First-principles data

When a Ga atom (bonded to 5 O; 3.67 Å from the defect) at an O vacancy (charge +2; the missing O was bonded to 1 In and 2 Ga; nearest metals Ga at 2.5 Å, In at 2.7 Å, In at 3.4 Å, Ga at 3.6 Å and Ga at 3.7 Å) in amorphous In-Ga oxide (In:Ga = 1:5) is calculated with r²SCAN (remark: such values missed their lab check; a learned potential made the glass; includes a lasting rearrangement of the glass), the quadrupole coupling C_Q of ⁷¹Ga is -16.8 MHz and the field-gradient asymmetry η is 0.81.